Calculated properties

When an unsupported nanowire of diameter 0.81 nm with its axis along [100], made of tetragonal Al3Hf in No. 139 (D022 structure, 12 atoms per repeat, as Al9Hf3) is calculated with r²SCAN (remark: magnetic here, unlike the bulk, perhaps spuriously), the mean change in bond length on relaxing from the ideal cut is -2.3 % and the largest distance between nuclei across the wire is 6.5 Å.

We ran r²SCAN on an unsupported nanowire of diameter 1.58 nm with its axis along [100], made of tetragonal Al3Ti (titanium trialuminide) in No. 139 (D022 structure, 48 atoms per repeat, as Al36Ti12) (remark: magnetic here, unlike the bulk, perhaps spuriously) and found that its mean change in bond length on relaxing from the ideal cut is -0.8 % and its largest distance between nuclei across the wire is 14.7 Å.